Computed values

formula	case	functional	result
AlMe3 adsorbed on bare 4H-SiC(11-20)	molecular adsorption, coverage 0.93 nm⁻²	r²SCAN+rVV10	shortest bond length between an C atom of the adsorbate and an Si atom of the surface 1.91 Å; shortest bond length between an Al atom of the adsorbate and an C atom of the surface 1.93 Å; largest change in Al-C bond length on adsorption 0.293 Å; largest change in C-H bond length on adsorption 0.017 Å
cyclo[CCHCHCHCH] adsorbed on Si-terminated ZrSi2(021) (axes c < a < b)	-	rev-vdW-DF2	closest C(ads)–Si(surf) contact 1.86 Å; closest C(ads)–Zr(surf) contact 2.39 Å; longest intra-adsorbate C-C bond length 1.44 Å; C–H bond length in the adsorbate 1.09 Å